Simulation summary

SevenNet-0 (machine-learned potential) run on In3P2As (I-4m2), neutral antisite phosphorus on the arsenic sublattice (P_{As}), 30-site supercell, all Δμ = 0 relative to the elemental phases finished: formation enthalpy = 0.01 eV
GGA-PBE run on B1 ZnO, neutral hydrogen interstitial (H_{i}), 32-atom simulation cell, Zn-rich chemical potentials finished: formation enthalpy = 1.80 eV